Simulation summary

## Ba4Sn3O10 (I4/mmm)
DFT-r2SCAN results
position of the strongest Raman peak: 548 cm^-1
percent of the area under the Raman spectrum due to the strongest band: 43
absolute Raman scattering efficiency of the strongest line: 91 ×10⁻⁹ per cm per sr
Raman scattering efficiency dS/dΩ summed over all modes: 210 ×10⁻⁹ per cm per sr
⟨ε_∞⟩: 4.18

## PdCsF3 (Pm-3m, No. 221)
DFT-r2SCAN results
c_V(298 K): 0.387 J g⁻¹ K⁻¹

## ordered Mg0.5Cd0.5O (Cm, No. 8)
DFT-r2SCAN results
atomic volume: 13.8 Å^3/atom

## Ti2Mg2CaO7 (Cmc2_1, No. 36)
DFT-r2SCAN results
c_V(298 K): 0.764 J g⁻¹ K⁻¹

## MgS (R3m, No. 160), positive charge carriers (holes)
HSE06 with spin–orbit coupling results
Seebeck coefficient at 900 K and a carrier concentration of 1e+18 cm⁻³: 804 uV/K
Seebeck coefficient at 900 K and a carrier concentration of 1e+19 cm⁻³: 606 uV/K
Seebeck coefficient at 900 K and a carrier concentration of 1e+20 cm⁻³: 410 uV/K
Seebeck coefficient at 900 K and a carrier concentration of 1e+21 cm⁻³: 226 uV/K

## PbSe (Cmcm, No. 63), positive charge carriers (holes)
HSE06 with spin–orbit coupling results
Seebeck coefficient at 300 K and a carrier concentration of 1e+18 cm⁻³: 457 uV/K
Seebeck coefficient at 300 K and a carrier concentration of 1e+19 cm⁻³: 270 uV/K
Seebeck coefficient at 300 K and a carrier concentration of 1e+20 cm⁻³: 119 uV/K
Seebeck coefficient at 300 K and a carrier concentration of 1e+21 cm⁻³: 41 uV/K

## Ce2LiHO3 (Immm, No. 71)
r2SCAN+U and HSE06 results
frequency of the strongest IR mode: 187 cm^-1
maximum IR mode intensity: 1390 km/mol
total intensity of the IR-active modes: 8227 km/mol
maximum polar-mode LO frequency ω_LO: 1422 cm^-1

## rock-salt ZrN
DFT-r2SCAN results
zirconium phonon band centre: 186 cm^-1
nitrogen phonon band centre: 469 cm^-1